Crystal, System, Method, Remark, "Log10 of the rate constant of crossing the barrier in s⁻¹ (from the adsorbed state, 300 °C)", "Log10 of the rate constant of crossing the barrier in s⁻¹ (from the adsorbed state, 400 °C)"
(101)-oriented alpha-cristobalite SiO2 with a silanol number of 4.9 OH/nm2 (all single silanols), "reaction O-W(NtBu)2(NMe2)* + H2O → O-W(NtBu)(NHtBu)(NMe2)(OH)* (addition across a double bond; following O-H* + W(NtBu)2(NMe2)2 → O-W(NtBu)2(NMe2)* + HNMe2; the grafted W is bonded to one O of the surface), 1.63 nm² cell", transition-state theory on RPBE//r²SCAN+rVV10, not checked against measurements, 6.1, 7.0